Simulation summary

| formula | symmetry | system | theory | remark | result |
|---|---|---|---|---|---|
| zinc-blende gallium monophosphide | F-43m | Si–Zn defect pair (Si_{Ga}–Zn_{Ga}), charge 0, Cs symmetry, local vibrational mode: the 2nd highest of 3 | DFT-r2SCAN | - | fraction of the mode's kinetic energy localized on the defect's Si atom 0.54; kinetic energy fraction of the mode localised on the largest contributor of the 3 P neighbours at 2.29 Å from the defect Si 0.23; fraction of the mode's kinetic energy on a P atom 2.29 Å from the defect's Si atom (2nd largest fraction among 3 such atoms) 0.09; mode KE fraction on one P at 2.29 Å from defect Si (3rd highest of 3 values) 0.08; fraction of the mode's kinetic energy on a P atom 2.26 Å from the defect's Si atom 0.02; displacement angle θ relative to ⟨100⟩ (defect Si) 23 degrees |
| bixbyite In2O3 | Ia-3 | N on O's site next to a vacancy of In, charge 0, C1 symmetry, local vibrational mode: the 2nd highest of 2, in a phonon gap | DFT-r2SCAN | may lie within the host's longitudinal optical band | fraction of the mode's kinetic energy localized on the defect's N atom 0.50; fractional contribution to the kinetic energy of the mode from one oxygen atom located 1.25 Å from the defect nitrogen 0.35; displacement angle θ relative to ⟨110⟩ (defect N) 5 degrees |
| ZB indium monophosphide | - | Mg–P defect pair (Mg_{In}–P_{In}), charge -1, C1 symmetry, local vibrational mode: the 5th highest of 14 found about its light atoms, mostly of atoms other than the defect's P and Mg, in a phonon gap | DFT-r2SCAN | further local modes may be missing | modal kinetic energy fraction (one P at 2.26 Å from the defect P) 0.45; modal kinetic energy fraction (one P at 2.28 Å from the defect P) 0.18; modal kinetic energy fraction (one P at 2.23 Å from the defect P) 0.05; mode KE fraction on one nearby P 0.02 |
| alpha-aluminium oxide | R-3c | C–La defect pair (C_{Al}–La_{Al}), charge +1, C1 symmetry, local vibrational mode: the 2nd highest of 3 | DFT-r2SCAN | - | fraction of the mode's kinetic energy localized on the defect's C atom 0.75; kinetic energy distribution (KED) fraction for the more strongly contributing of 2 O atoms located 1.30 Å from the defect C 0.11; mode kinetic energy fraction on O at 1.30 Å from the defect C atom (lower value of 2 such neighbors) 0.10; inclination to the c axis of the motion of the carbon atom in the defect 89 degrees |